DFT results

r2SCAN meta-GGA predicts that V₄GaC₂Sb (space group P-6m2, #187) has a bare conduction-electron plasma energy Ep of 3.66 eV, a lowest of the three principal unscreened plasma energies of 2.26 eV, a lowest volume plasmon energy Ep of 17.68 eV, a solar absorptance of an opaque sample of 42 %, a T_lum (film thickness 10 nm) of 21 % and a width of the energy range where the principal components of Re ε differ in sign of 0.00 eV.
r2SCAN meta-GGA gives Cr2ZnC (space group P63/mmc) a bare conduction-electron plasma energy Ep of 3.03 eV, a lowest volume plasmon energy Ep of 14.28 eV, a solar absorptance of an opaque sample of 46 %, a T_lum (film thickness 10 nm) of 19 % and a mean imaginary dielectric constant ε₂ due to interband transitions at wavelengths of 800 to 2500 nm of 27.
r2SCAN meta-GGA predicts that VNi₂Al₃ (space group P4/mmm, #123) has a bare conduction-electron plasma energy Ep of 3.64 eV, a lowest of the three principal unscreened plasma energies of 2.78 eV, a lowest volume plasmon energy Ep of 18.27 eV, a plasmonic quality factor −ε1/ε2 at 633 nm of 0.16, a solar absorptance of an opaque sample of 42 % and a T_lum (film thickness 10 nm) of 23 %.
r2SCAN meta-GGA gives Zr₂Mo₂C₃ (space group C2/m, #12) a bare conduction-electron plasma energy Ep of 4.01 eV, a lowest of the three principal unscreened plasma energies of 3.61 eV, a lowest volume plasmon energy Ep of 21.35 eV, a solar absorptance of an opaque sample of 47 %, a T_lum (film thickness 10 nm) of 22 % and a width of the energy range where the principal components of Re ε differ in sign of 0.00 eV.
r2SCAN meta-GGA gives ScTiZn₆ (space group P-6m2, #187) a bare conduction-electron plasma energy Ep of 3.81 eV, a lowest of the three principal unscreened plasma energies of 3.73 eV, a lowest volume plasmon energy Ep of 14.19 eV, a plasmonic quality factor −ε1/ε2 at 633 nm of 0.07, a solar absorptance of an opaque sample of 41 % and a T_lum (film thickness 10 nm) of 30 %.
r2SCAN meta-GGA gives CaCuAgIn (space group F-43m, #216) a bare conduction-electron plasma energy Ep of 6.40 eV, a lowest volume plasmon energy Ep of 11.25 eV, a plasmonic quality factor −ε1/ε2 at 633 nm of 1.5, a solar absorptance of an opaque sample of 26 %, a T_lum (film thickness 10 nm) of 37 % and a mean imaginary dielectric constant ε₂ due to interband transitions at wavelengths of 800 to 2500 nm of 26.
r2SCAN meta-GGA gives Sc5ZrIn4 (space group P4/mmm) a bare conduction-electron plasma energy Ep of 3.23 eV, a lowest of the three principal unscreened plasma energies of 1.66 eV, a lowest volume plasmon energy Ep of 13.27 eV, a solar absorptance of an opaque sample of 45 %, a T_lum (film thickness 10 nm) of 27 % and a width of the energy range where the principal components of Re ε differ in sign of 0.00 eV.
r2SCAN meta-GGA gives CuAg₈ (space group C2/m, #12) a bare conduction-electron plasma energy Ep of 8.81 eV, a lowest of the three principal unscreened plasma energies of 8.75 eV, a plasmonic quality factor −ε1/ε2 at 633 nm of 13, a solar absorptance of an opaque sample of 10 %, a T_lum (film thickness 10 nm) of 59 % and a width of the energy range where the principal components of Re ε differ in sign of 0.00 eV.
r2SCAN meta-GGA gives Ti4CuSnN2 (space group P-6m2) a bare conduction-electron plasma energy Ep of 2.82 eV, a lowest of the three principal unscreened plasma energies of 1.51 eV, a lowest volume plasmon energy Ep of 15.25 eV, a solar absorptance of an opaque sample of 42 %, a T_lum (film thickness 10 nm) of 20 % and a width of the energy range where the principal components of Re ε differ in sign of 0.00 eV.
r2SCAN meta-GGA gives Sc2FeCuC (space group P4/mmm) a bare conduction-electron plasma energy Ep of 3.00 eV, a lowest of the three principal unscreened plasma energies of 2.87 eV, a lowest volume plasmon energy Ep of 8.53 eV, a solar absorptance of an opaque sample of 50 %, a T_lum (film thickness 10 nm) of 32 % and a width of the energy range where the principal components of Re ε differ in sign of 0.00 eV.
r2SCAN meta-GGA gives BaMg₂PtGe (space group I4mm, #107) a bare conduction-electron plasma energy Ep of 3.85 eV, a lowest of the three principal unscreened plasma energies of 2.89 eV, a lowest volume plasmon energy Ep of 11.16 eV, a plasmonic quality factor −ε1/ε2 at 633 nm of 0.08, a solar absorptance of an opaque sample of 47 % and a T_lum (film thickness 10 nm) of 26 %.
r2SCAN meta-GGA predicts that BaEu₂PtO₅ (space group P-4b2, #117) has a bare conduction-electron plasma energy Ep of 0.61 eV, a lowest of the three principal unscreened plasma energies of 0.49 eV, a solar absorptance of an opaque sample of 84 %, a T_lum (film thickness 10 nm) of 86 % and a mean imaginary dielectric constant ε₂ due to interband transitions at wavelengths of 800 to 2500 nm of 4.0.
r2SCAN meta-GGA gives Au4InBi (space group F-43m) a bare conduction-electron plasma energy Ep of 4.75 eV, a lowest volume plasmon energy Ep of 11.73 eV, a solar absorptance of an opaque sample of 37 %, a T_lum (film thickness 10 nm) of 22 % and a mean imaginary dielectric constant ε₂ due to interband transitions at wavelengths of 800 to 2500 nm of 46.
r2SCAN meta-GGA predicts that Ba₃Pt₇B₂ (space group R-3m, #166) has a bare conduction-electron plasma energy Ep of 2.96 eV, a lowest of the three principal unscreened plasma energies of 2.34 eV, a lowest volume plasmon energy Ep of 12.04 eV, a plasmonic quality factor −ε1/ε2 at 633 nm of 0.05, a solar absorptance of an opaque sample of 45 % and a T_lum (film thickness 10 nm) of 31 %.
r2SCAN meta-GGA gives NbMoNi6 (space group Pmm2) a bare conduction-electron plasma energy Ep of 3.23 eV, a lowest of the three principal unscreened plasma energies of 2.21 eV, a lowest volume plasmon energy Ep of 9.91 eV, a solar absorptance of an opaque sample of 38 %, a T_lum (film thickness 10 nm) of 10 % and a width of the energy range where the principal components of Re ε differ in sign of 0.00 eV.
r2SCAN meta-GGA predicts that Mg₃Cu₄Al₇ (space group C2/m, #12) has a bare conduction-electron plasma energy Ep of 5.73 eV, a lowest of the three principal unscreened plasma energies of 4.94 eV, a lowest volume plasmon energy Ep of 14.83 eV, a plasmonic quality factor −ε1/ε2 at 633 nm of 0.59, a solar absorptance of an opaque sample of 25 % and a T_lum (film thickness 10 nm) of 13 %.
r2SCAN meta-GGA gives Ca2Cu2As3 (space group Cmcm) a bare conduction-electron plasma energy Ep of 2.71 eV, a lowest of the three principal unscreened plasma energies of 1.57 eV, a lowest volume plasmon energy Ep of 15.19 eV, a solar absorptance of an opaque sample of 60 %, a T_lum (film thickness 10 nm) of 51 % and a width of the energy range where the principal components of Re ε differ in sign of 0.00 eV.
r2SCAN meta-GGA predicts that SrAu₆Zn₆ (space group Immm, #71) has a bare conduction-electron plasma energy Ep of 5.75 eV, a lowest of the three principal unscreened plasma energies of 5.17 eV, a lowest volume plasmon energy Ep of 11.33 eV, a plasmonic quality factor −ε1/ε2 at 633 nm of 1.2, a solar absorptance of an opaque sample of 23 % and a T_lum (film thickness 10 nm) of 24 %.
r2SCAN meta-GGA gives ScBC (space group Immm) a bare conduction-electron plasma energy Ep of 3.89 eV, a lowest of the three principal unscreened plasma energies of 3.53 eV, a lowest volume plasmon energy Ep of 21.95 eV, a plasmonic quality factor −ε1/ε2 at 633 nm of 0.12, a solar absorptance of an opaque sample of 42 % and a T_lum (film thickness 10 nm) of 26 %.
r2SCAN meta-GGA gives Ba₄AgIn₂ (space group I4/mmm, #139) a bare conduction-electron plasma energy Ep of 2.91 eV, a lowest of the three principal unscreened plasma energies of 2.79 eV, a lowest volume plasmon energy Ep of 8.66 eV, a plasmonic quality factor −ε1/ε2 at 633 nm of 0.42, a solar absorptance of an opaque sample of 45 % and a T_lum (film thickness 10 nm) of 49 %.
r2SCAN meta-GGA gives Sc₄C₂SbSe (space group P-6m2, #187) a bare conduction-electron plasma energy Ep of 3.32 eV, a lowest of the three principal unscreened plasma energies of 0.56 eV, a lowest volume plasmon energy Ep of 17.44 eV, a solar absorptance of an opaque sample of 54 %, a T_lum (film thickness 10 nm) of 30 % and a width of the energy range where the principal components of Re ε differ in sign of 0.11 eV.
r2SCAN meta-GGA gives BaMgZn₃ (space group P4₂/mmc, #131) a bare conduction-electron plasma energy Ep of 4.52 eV, a lowest of the three principal unscreened plasma energies of 4.37 eV, a lowest volume plasmon energy Ep of 10.24 eV, a plasmonic quality factor −ε1/ε2 at 633 nm of 0.36, a solar absorptance of an opaque sample of 34 % and a T_lum (film thickness 10 nm) of 25 %.
r2SCAN meta-GGA gives La₆CoRh₂Ir (space group R3, #146) a bare conduction-electron plasma energy Ep of 2.44 eV, a lowest of the three principal unscreened plasma energies of 2.32 eV, a lowest volume plasmon energy Ep of 9.80 eV, a solar absorptance of an opaque sample of 45 %, a T_lum (film thickness 10 nm) of 24 % and a width of the energy range where the principal components of Re ε differ in sign of 0.00 eV.
r2SCAN meta-GGA predicts that Ru₂Rh₃Pt₄ (space group C2/m, #12) has a bare conduction-electron plasma energy Ep of 5.41 eV, a lowest of the three principal unscreened plasma energies of 4.97 eV, a plasmonic quality factor −ε1/ε2 at 633 nm of 0.90, a solar absorptance of an opaque sample of 18 %, a T_lum (film thickness 10 nm) of 10 % and a width of the energy range where the principal components of Re ε differ in sign of 0.00 eV.
r2SCAN meta-GGA predicts that Mg₂Ni₂Sn (space group C2/c, #15) has a bare conduction-electron plasma energy Ep of 4.26 eV, a lowest of the three principal unscreened plasma energies of 3.60 eV, a lowest volume plasmon energy Ep of 14.10 eV, a plasmonic quality factor −ε1/ε2 at 633 nm of 0.22, a solar absorptance of an opaque sample of 39 % and a T_lum (film thickness 10 nm) of 25 %.
r2SCAN meta-GGA predicts that BaSr₂CaRh (space group P4/mmm, #123) has a bare conduction-electron plasma energy Ep of 2.50 eV, a lowest of the three principal unscreened plasma energies of 2.44 eV, a lowest volume plasmon energy Ep of 5.48 eV, a plasmonic quality factor −ε1/ε2 at 633 nm of 0.10, a solar absorptance of an opaque sample of 48 % and a T_lum (film thickness 10 nm) of 40 %.
r²SCAN+rVV10 gives Ra₄PoI₅ (space group Immm, #71) a bare conduction-electron plasma energy Ep of 1.75 eV, a lowest of the three principal unscreened plasma energies of 0.71 eV, a lowest volume plasmon energy Ep of 0.99 eV, an interband transition threshold of 0.94 eV, a width of the transparent window on the high-energy side of the plasmon of 0.00 eV and a solar absorptance of an opaque sample of 83 %.
r2SCAN meta-GGA gives CsRu₂O₈ (space group R-3m, #166) a bare conduction-electron plasma energy Ep of 0.78 eV, a lowest volume plasmon energy Ep of 0.58 eV, a width of the transparent window on the high-energy side of the plasmon of 2.39 eV, a solar absorptance of an opaque sample of 84 %, a T_lum (film thickness 10 nm) of 92 % and a width of the energy range where the principal components of Re ε differ in sign of 0.02 eV.
r2SCAN meta-GGA predicts that GdRh₃Si₂ (space group P6/mmm, #191) has a bare conduction-electron plasma energy Ep of 4.97 eV, a lowest of the three principal unscreened plasma energies of 2.80 eV, a lowest volume plasmon energy Ep of 18.88 eV, a plasmonic quality factor −ε1/ε2 at 633 nm of 0.00, a solar absorptance of an opaque sample of 39 % and a T_lum (film thickness 10 nm) of 27 %.
r2SCAN meta-GGA gives Pd₃Au₄Bi (space group Immm, #71) a bare conduction-electron plasma energy Ep of 5.41 eV, a lowest of the three principal unscreened plasma energies of 4.77 eV, a plasmonic quality factor −ε1/ε2 at 633 nm of 0.44, a solar absorptance of an opaque sample of 35 %, a T_lum (film thickness 10 nm) of 28 % and a width of the energy range where the principal components of Re ε differ in sign of 0.00 eV.
r²SCAN+rVV10 predicts that As₈Se₃ (space group R-3m, #166) has a bare conduction-electron plasma energy Ep of 1.52 eV, a lowest of the three principal unscreened plasma energies of 1.34 eV, a solar absorptance of an opaque sample of 45 %, a T_lum (film thickness 10 nm) of 12 %, a width of the energy range where the principal components of Re ε differ in sign of 0.00 eV and a mean imaginary dielectric constant ε₂ due to interband transitions at wavelengths of 800 to 2500 nm of 19.
r2SCAN meta-GGA gives Ba₂Pd₄AgGe₃ (space group P-4m2, #115) a bare conduction-electron plasma energy Ep of 4.19 eV, a lowest of the three principal unscreened plasma energies of 2.84 eV, a lowest volume plasmon energy Ep of 11.82 eV, a plasmonic quality factor −ε1/ε2 at 633 nm of 0.57, a solar absorptance of an opaque sample of 40 % and a T_lum (film thickness 10 nm) of 44 %.